Calculated properties

Compound  Case  Theory  Remark  Result
disordered RuO2 layer on Ru(0001), with 3.8 OH per nm² (a model of ruthenium's native oxide), carrying the product of O-H* + MoOCl4 → O-MoOCl3* + HCl  reaction MoOCl3* + H2 → MoHOCl2* + HCl, 1.57 nm² cell, gas at 10 Pa  transition-state theory on r²SCAN+rVV10  not checked against measurements; one patch of a glass that a learned potential made  Arrhenius activation energy at 250 °C, relative to the adsorbed state 0.96 eV; log10 of the prefactor of the reaction from the adsorbed state in s⁻¹ at 250 °C 10.9; decadic logarithm of the rate coefficient in s⁻¹ for reaction out of the adsorbed state at 250 °C 1.7; log10 k_r (reverse reaction, k_r in s⁻¹) at 250 °C 10.0; −k_B d ln k_des/d(1/T) of the gaseous product at 250 °C 0.17 eV; lg(A/s⁻¹), desorption of the gaseous product, T = 250 °C 13.6
non-crystalline SiO2 with 4.1 surface OH groups per square nanometer  reaction O-[C3H9Si]* + Cu(dmap)2 → O-Cu(dmap)* + [C3H9Si]dmap (Cu(dmap)2 = bis(1-dimethylamino-2-propoxo)copper) at a full inhibitor layer of (dimethylamino)trimethylsilane (bound by SiMe3(NMe2) + H* → SiC3H9* + C2H7N; 2.8 per nm²), less one molecule per cell,, 1.45 nm² cell  r²SCAN+rVV10  not checked against measurements; an unconfirmed saddle; one patch of a glass that a learned potential made; the slab has a lower form  ΔE‡ relative to the separated reactants 0.97 eV; barrier height measured from the adsorbed state 2.09 eV
pristine Ru(0001)  bis(ethylcyclopentadienyl)ruthenium adsorbed on a full inhibitor layer of octylphosphonic acid (bound by OctPO3H2 → PC8H18O3* + ½ H2; 5.7 per nm²), less one molecule per cell,, 1.57 nm² cell  r²SCAN+rVV10  the reference layer relaxed to a lower form  shortest H···H distance between the molecule and an inhibitor 2.10 Å; height of the precursor Ru atom above the topmost heavy atom of the undisturbed layer 0.5 Å; net molecular charge in the adsorbed state (Bader partitioning) 0.01 e
pristine W(110)  reaction MoCl5 → MoCl4* + Cl* at a full inhibitor layer of phenol (bound by phenol → C6H5O* + ½ H2; 2.7 per nm²), less one molecule per cell,, 1.48 nm² cell, gas at 10 Pa  transition-state theory on rev-vdW-DF2//r²SCAN+rVV10  not checked against measurements; with estimated vibrations  decadic logarithm of the rate coefficient in s⁻¹ for reaction out of the adsorbed state at 400 °C 11.8
amorphous HfO2 with 6.7 OH per nm²  reaction [C3H4F3S]* + HfCl4 → Cl* + [C3H4F3S]HfCl3 at a full inhibitor layer of CF3C2H4SH (bound by CF3C2H4SH + OH* → C3H4SF3* + H2O; 3.3 per nm²), less one molecule per cell,, 1.19 nm² cell  HSE06-D3(BJ)//r²SCAN+rVV10  not checked against measurements; in the adsorbed product the ligand only bridges to the surface; one patch of a glass that a learned potential made  final-state energy with products adsorbed, relative to reactants at infinite separation -0.67 eV
non-crystalline Al2O3 with 7.2 surface OH groups per square nanometer  reaction Mo(CO)6 → Mo(CO)5* + CO at a full inhibitor layer of trimethoxy(phenyl)silane (bound by SiPh(OMe)3 + H* → SiC8H11O2* + CH4O; 1.8 per nm²), less one molecule per cell,, 1.11 nm² cell  HSE06-D3(BJ)//r²SCAN+rVV10  not checked against measurements; one patch of a glass that a learned potential made; the slab has a lower form  ΔE‡ relative to the separated reactants 0.40 eV; barrier height measured from the adsorbed state 1.26 eV; final-state energy with products adsorbed, relative to reactants at infinite separation -0.18 eV; ΔE_r for non-interacting reactants going to non-interacting products -0.13 eV
pristine Rh(111)  reaction [C6H5N]H* + Ru(EtCp)2 → [C6H5N]Ru(EtCp)* + EtCpH (Ru(EtCp)2 = bis(ethylcyclopentadienyl)ruthenium) at a full inhibitor layer of aniline (bound by aniline → C6H6N* + ½ H2; 3.0 per nm²), 0.99 nm² cell, gas at 10 Pa  transition-state theory on rev-vdW-DF2//r²SCAN+rVV10  not checked against measurements; crowded by its periodic images; its electronic state is in doubt; r2SCAN+rVV10's magnetism here may be an artefact; with estimated vibrations  decadic logarithm of the rate coefficient in s⁻¹ for reaction out of the adsorbed state at 250 °C -9.7
amorphous Si3N4 with 4.3 NH2 and 4.3 NH per nm², carrying the product of CoCp(CO)2 → Co(C5H5)(CO)* + CO  reaction Co(C5H5)(CO)* + H2 → CoH(C5H5)(CO)* + H* (with that H on an atom that held the fragment), 1.16 nm² cell, gas at 10 Pa  transition-state theory on HSE06-D3(BJ)//r²SCAN+rVV10  not checked against measurements; a spin crossing wasn't calculated; from a constrained structure, not a true saddle; its edge-sharing tetrahedra may be unusually reactive; its electronic state is in doubt; one patch of a glass that a learned potential made; the precursor's own reaction is doubtful; the slab has a lower form; with estimated vibrations  decadic logarithm of the rate coefficient in s⁻¹ for reaction out of the adsorbed state at 250 °C 11.4
Si(100)-(2×1), with one H on each dimer atom, carrying the product of Mo(cht)(CO)3 → Mo(cht)(CO)2* + CO  H2 adsorbed, 1.18 nm² cell, gas at 10 Pa  transition-state theory on rev-vdW-DF2//r²SCAN+rVV10  not checked against measurements  lg θ_eq for molecular adsorption at 250 °C, with no reactions considered -7.3
w-CoO(0001) with a bridging OH density of 5.7 × 10¹⁴ cm⁻² (Co native oxide model)  bis(ethylbenzene)molybdenum adsorbed, 1.40 nm² cell  transition-state theory on HSE06-D3(BJ)//r²SCAN+rVV10  not checked against measurements  molecular desorption activation energy from the local Arrhenius slope at 250 °C 0.98 eV; log10[k_des,mol (s⁻¹)] at 150 °C 6.7; log10[k_des,mol (s⁻¹)] at 250 °C 8.9; log10[k_des,mol (s⁻¹)] at 350 °C 10.4; log10[k_des,mol (s⁻¹)] at 450 °C 11.5
AlN(0001), with NH2 on three in four of the top Al atoms and NH3 on the rest, carrying the product of N-H* + Ru(EtCp)(NC4H4) → N-Ru(EtCp)* + pyrrole  reaction Ru(EtCp)* + H2 → RuH(EtCp)* + H* (with that H on an atom that held the fragment), 1.00 nm² cell, gas at 10 Pa  transition-state theory on r²SCAN+rVV10  not checked against measurements; the polar slab has an unscreened field; the precursor's own reaction is doubtful  Arrhenius activation energy at 250 °C, relative to the adsorbed state 0.85 eV; log10 of the prefactor of the reaction from the adsorbed state in s⁻¹ at 250 °C 10.2; decadic logarithm of the rate coefficient in s⁻¹ for reaction out of the adsorbed state at 250 °C 2.0; log10 k_r (reverse reaction, k_r in s⁻¹) at 250 °C 5.4; base-10 logarithm of the per-site forward rate in s⁻¹ at 250 °C, assuming no reverse reaction -5.5
bare TiN(100)  reaction Ru(EtCp)2 → C14H17Ru* + H* (by C-H scission, on the surface's metal atoms; Ru(EtCp)2 = bis(ethylcyclopentadienyl)ruthenium) at a full inhibitor layer of 2,2,6,6-tetramethyl-3,5-heptanedione (enol) (bound by Hthd → C11H19O2* + ½ H2; 1.7 per nm²), less one molecule per cell,, 1.78 nm² cell  rev-vdW-DF2//r²SCAN+rVV10  not checked against measurements; other bonds change too  final-state energy with products adsorbed, relative to reactants at infinite separation 0.03 eV
pristine Cu(110)  RuO4 adsorbed, 1.08 nm² cell  transition-state theory on optB88-vdW//r²SCAN+rVV10  not checked against measurements  molecular desorption activation energy from the local Arrhenius slope at 250 °C 3.45 eV; log10[k_des,mol (s⁻¹)] at 150 °C -23.8; log10[k_des,mol (s⁻¹)] at 250 °C -15.9; log10[k_des,mol (s⁻¹)] at 350 °C -10.6; log10[k_des,mol (s⁻¹)] at 450 °C -6.8